Simulation summary

compound; space group; system; functional; result; experiment
ferroelectric LiNbO3; R3c; +2% biaxial strain in the (0001) plane; DFT (r2SCAN); calculated min. direct gap 4.020 eV; unstrained LiNbO3 (R3c): smallest direct gap 4.0 eV (single crystal, 298 K, direct transition)
cubic VMo3; Fm-3m, no. 225; -; DFT (r2SCAN); "density ρ 9.383 g cm⁻³; average nearest-neighbor distance ⟨dNN⟩ 2.690 Å; cell parameter a 6.213 Å; mean bond length between the V site and its 8 nearest neighbours 2.690 Å"; -
tetragonal ordered In0.5Al0.5Au; P4/mmm, no. 123; -; DFT (r2SCAN); V/N 18.6 Å³/atom; -
Rb2CdF2I2; I4/mmm; -; DFT (r2SCAN); electron band mass 0.43 m_e; -